First-principles data

r2SCAN gives an O atom (bonded to 2 In and 1 Ga; 3.99 Å from the defect) at an O vacancy (charge +2; the missing O was bonded to 1 In, 1 Ga and 1 Zn; nearest metals Zn at 2.0 Å, In at 2.3 Å, Ga at 2.9 Å, Zn at 3.2 Å and Ga at 3.3 Å) in low-density a-InGaZnO$_{4}$ model with ρ = 4.75 g·cm⁻³ (remark: not checked against measurements; a learned potential made the glass; without the cell's charged background, about 0.2 eV higher per unit of positive charge; with the core hole its sign may differ) a ΔE$_{B}$(O 1s, initial state) with respect to the pristine-film O average of 0.34 eV and an initial-state O 1s core-level binding energy shift relative to the same atom in the defect-free structure of 0.52 eV. r2SCAN predicts that an O atom (bonded to 3 In and 1 Ga; 2.09 Å from the defect) at interstitial H (charge -1; as a hydroxyl; nearest metals Zn at 2.5 Å, In at 2.6 Å, In at 2.6 Å, Ga at 2.7 Å and Zn at 2.9 Å) in amorphous 5:1:6 indium-gallium-zinc oxide (remark: not checked against measurements; a learned potential made the glass; it may ionize in a larger cell; metals trap two of the electrons, and in HSE06 such forms are almost never as stable as charge +1; without the cell's charged background, about 0.2 eV higher per unit of positive charge; with the core hole its sign may differ) has a ΔE$_{B}$(O 1s, initial state) with respect to the pristine-film O average of 0.14 eV and an initial-state O 1s core-level binding energy shift relative to the same atom in the defect-free structure of -0.30 eV. r2SCAN gives an O atom (bonded to 4 In; 3.86 Å from the defect) at an O vacancy (charge +2; the missing O was bonded to 3 In and 1 Ga; nearest metals In at 2.3 Å, In at 2.3 Å, Ga at 2.5 Å, In at 2.6 Å and In at 3.4 Å) in amorphous 5:1:3 indium-gallium-zinc oxide (remark: not checked against measurements; a learned potential made the glass; without the cell's charged background, about 0.2 eV higher per unit of positive charge; with the core hole its sign may differ) a ΔE$_{B}$(O 1s, initial state) with respect to the pristine-film O average of 0.36 eV and an initial-state O 1s core-level binding energy shift relative to the same atom in the defect-free structure of 0.26 eV. r2SCAN gives an O atom (bonded to 4 In; 2.90 Å from the defect) at interstitial H (charge -1; as a hydroxyl; nearest metals In at 2.5 Å, In at 2.8 Å, In at 2.8 Å, Ga at 2.8 Å and Zn at 2.9 Å) in amorphous 10:1:1 indium-gallium-zinc oxide (remark: not checked against measurements; a learned potential made the glass; it may ionize in a larger cell; metals trap two of the electrons, and in HSE06 such forms are almost never as stable as charge +1; includes a lasting rearrangement of the glass; without the cell's charged background, about 0.2 eV higher per unit of positive charge; with the core hole its sign may differ) a ΔE$_{B}$(O 1s, initial state) with respect to the pristine-film O average of -0.28 eV and an initial-state O 1s core-level binding energy shift relative to the same atom in the defect-free structure of -0.27 eV. r2SCAN gives an O atom (bonded to 3 In and 1 Ga; 2.76 Å from the defect) at interstitial H (charge -1; as a hydroxyl; nearest metals In at 2.7 Å, In at 2.7 Å, In at 2.7 Å, Ga at 2.8 Å and In at 3.2 Å) in a-In-Ga-O (cation ratio In:Ga = 3:1) (remark: not checked against measurements; a learned potential made the glass; metals trap two of the electrons, and in HSE06 such forms are almost never as stable as charge +1; includes a lasting rearrangement of the glass; without the cell's charged background, about 0.2 eV higher per unit of positive charge; with the core hole its sign may differ) a ΔE$_{B}$(O 1s, initial state) with respect to the pristine-film O average of 0.75 eV and an initial-state O 1s core-level binding energy shift relative to the same atom in the defect-free structure of 0.43 eV. r2SCAN gives an O atom (bonded to 4 In; 3.62 Å from the defect) at interstitial H (charge -1; as a hydroxyl; nearest metals In at 2.4 Å, Zn at 2.5 Å, In at 2.5 Å, In at 2.8 Å and In at 2.9 Å) in amorphous 4:1:1 indium-gallium-zinc oxide (remark: not checked against measurements; a learned potential made the glass; metals trap two of the electrons, and in HSE06 such forms are almost never as stable as charge +1; includes a lasting rearrangement of the glass; without the cell's charged background, about 0.2 eV higher per unit of positive charge; with the core hole its sign may differ) a ΔE$_{B}$(O 1s, initial state) with respect to the pristine-film O average of -0.07 eV and an initial-state O 1s core-level binding energy shift relative to the same atom in the defect-free structure of -0.10 eV. r2SCAN gives an O atom (bonded to 1 In and 3 Zn; 3.75 Å from the defect) at an O vacancy holding two H (charge +2; as one H on metal and a hydroxyl; the missing O was bonded to 1 In and 3 Zn; nearest metals Zn at 2.0 Å, Zn at 2.3 Å, Zn at 2.4 Å, In at 2.4 Å and Zn at 3.2 Å) in a-In-Zn-O (cation ratio In:Zn = 1:3) (remark: not checked against measurements; a learned potential made the glass; without the cell's charged background, about 0.2 eV higher per unit of positive charge; with the core hole its sign may differ) a ΔE$_{B}$(O 1s, initial state) with respect to the pristine-film O average of 0.03 eV and an initial-state O 1s core-level binding energy shift relative to the same atom in the defect-free structure of 0.17 eV. r2SCAN predicts that an O atom (bonded to 3 In; 2.73 Å from the defect) at interstitial H (charge -1; as H on metal; nearest metals In at 1.9 Å, In at 2.1 Å, In at 3.0 Å, Zn at 3.3 Å and Ga at 3.6 Å) in amorphous 4:2:3 indium-gallium-zinc oxide (remark: not checked against measurements; a learned potential made the glass; usually not the lowest form at this charge; without the cell's charged background, about 0.2 eV higher per unit of positive charge; with the core hole its sign may differ) has a ΔE$_{B}$(O 1s, initial state) with respect to the pristine-film O average of -0.25 eV and an initial-state O 1s core-level binding energy shift relative to the same atom in the defect-free structure of 0.00 eV.